First-principles data

Within PBE+D3(BJ), a two-dimensional structure of AgNO2 in Imm2, orthorhombic (2 layers) is found to have a mean distance to the nearest neighbour of 1.469 Å, a height between the outermost atoms of 6.048 Å and a mean spacing of the layers of 3.654 Å.
Within Stillinger-Weber (force field), Cd2Zn8Te5SSe4 in Pm, monoclinic is found to have a shear modulus (Hill average) of 28.43 GPa, a Young's modulus (Hill average) of 74.66 GPa, a highest zone-centre vibration of the computed cell of 407.2 cm⁻¹, an energy of mixing from CdZn4S3Se2 and CdZn4Te3Se2 in the Cm structure of -2.601 meV/atom, a Poisson's ratio (Hill average) of 0.313 and a longitudinal speed of sound in a polycrystal of 4.359 km/s.
Within DFT-PBEsol, Mg2SnSiN4 in P21, monoclinic is found to have a volume of 12.2 Å³ per atom.
Al2InGa3As6 in Cm was studied in DFT-r2SCAN, where its calculated band gap equals 0.99 eV.
Within DFT-PBE, a (100) surface slab of Pt2Pd3 (about 8 Å thick ({211} on the underlying cubic axes), with Ni for the outermost Pd) is found to have a work function of 5.06 eV.
In2Al2SbPAs2 in Pm, monoclinic was studied in DFT-r2SCAN, where its mean electron mass equals 0.11 electron masses.
Within PET-OMat-S (machine-learned potential), a neutral carbon antisite on the silicon site (C_{Si}) (site 1 of 2) in WSiC2 in P3m1, trigonal (32-atom cell, from the pure elements) is found to have a defect formation energy of 3.29 eV.
The (010) surface of Ti2CrN3 in Immm (8.4 Å film) was studied in PW91, where its density of states within about 0.2 eV of the Fermi level equals 0.324 states/eV per atom, its spin polarisation near the Fermi level equals -30.08 % and its largest spin moment on one atom equals 2.869 μB.
Within MACE-MPA-0 (machine-learned potential), W2CoNi in Pmmm, orthorhombic is found to have a shear modulus (Hill average) of 104.8 GPa, a Young's modulus (Hill average) of 281.0 GPa, a Poisson's ratio (Hill average) of 0.341, a longitudinal speed of sound in a polycrystal of 5.343 km/s, a transverse speed of sound in a polycrystal of 2.624 km/s and an elastic Debye temperature of 370.8 K.
Within DFT-PBE, the (010) facet of Nb5VN3 in Cm, monoclinic (18.2 Å film) is found to have a density of states within about 0.2 eV of the Fermi level of 0.631 states/eV per atom.
A neutral P vacancy in SrCuP in P63/mmc (24-atom cell, from the pure elements) was studied in PET-OMAD-S (machine-learned potential), where its defect formation energy equals 3.72 eV.
A two-dimensional structure of Sb2S2BrI in Pmn21, orthorhombic (1 layer) was studied in PBE+D3(BJ), where its cleavage energy equals 0.48 J/m².
Within DFT-PBE, selenium-site bromine (Br_{Se}) in PtSeTe in P3m1, trigonal (1 in 9) (remark: doubtful: it relaxed to a cell whose proportions differ from the given one's by over 8%) is found to have a substitution energy of 0.28 eV.
Within DFT-HSE06, BaSeS in Cc, monoclinic (remark: doubtful: it includes the strain energy of another functional's geometry) is found to have an energy of mixing from BaS2 and BaSe2 in the C2/c structure of 22.12 meV/atom.
Within DFT-PBEsol, tantalum-site scandium (Sc_{Ta}) in HfTaC2 in R-3m, rhombohedral (25% Sc) is found to have a lattice constant a of 3.205 Å, a lattice constant c of 15.71 Å, a mean distance from the doped site to its 6 nearest neighbours of 2.273 Å and a change in volume per atom of 1.066 %.
The (010) facet of AgGaAsBr in Cc, monoclinic (4.2 Å film) was studied in WC, where its ionization potential equals 5.61 eV.